DFT results

According to HSE06, KLa2NbO6 [C2/m] has a calculated band-gap energy of 5.27 eV.